Computed values

Within HSE06 on r2SCAN geometries, an O atom (bonded to 2 In, 1 Ga and 1 Zn; 2.92 Å from the defect) at an O vacancy holding two H (charge 0; as two H on metals; the missing O was bonded to 2 Ga and 1 Zn; nearest metals Ga at 1.9 Å, Zn at 2.1 Å, Ga at 2.2 Å, In at 3.4 Å and Ga at 3.7 Å) in amorphous InGaZnO4 with a low mass density of 5.24 g cm⁻³ (remark: such values missed their lab check; a learned potential made the glass) is found to have a ¹⁷O C_Q of 2.40 MHz.
the gas-phase dissociative electron attachment e⁻ + Zr(OH) → Zr⁻ + OH was studied in B2GP-PLYP-D3(BJ)//ωB97X-D3(BJ) (remark: not checked against measurements; spin-contaminated; an atom's spin-orbit lowering may be too small), where its thermochemical onset at 0 K equals 4.97 eV.